{"formula": "rhombohedral Ba2SbAt", "sg": "No. 166", "xc": "r2SCAN+rVV10", "At 6p orbital occupancy per atom": 5.7, "DOS-weighted average of E − E_VBM over occupied At 6p states [eV]": -3.32}
{"formula": "monoclinic Sr6As2NS", "sg": "No. 14", "xc": "r2SCAN+rVV10", "S 3p orbital occupancy per atom": 5.4, "occupied S 3p band center relative to the Fermi level [eV]": -4.18}
{"formula": "orthorhombic Cu6NbO8", "sg": "No. 22", "xc": "r2SCAN+U", "Cu 3d orbital occupancy per atom": 9.3, "occupied Cu 3d band center relative to the Fermi level [eV]": -4.61, "Nb 4d orbital occupancy per atom": 2.4, "occupied Nb 4d band center relative to the Fermi level [eV]": -6.15, "O 2p orbital occupancy per atom": 5.1, "occupied O 2p band center relative to the Fermi level [eV]": -5.17}
{"formula": "C10H13N5OS", "sg": "C2", "xc": "r2SCAN+rVV10", "C 2p orbital occupancy per atom": 2.6, "DOS-weighted average of E − E_VBM over occupied C 2p states [eV]": -5.83, "H 1s orbital occupancy per atom": 0.6, "DOS-weighted average of E − E_VBM over occupied H 1s states [eV]": -6.65, "O 2p orbital occupancy per atom": 4.2, "DOS-weighted average of E − E_VBM over occupied O 2p states [eV]": -5.00}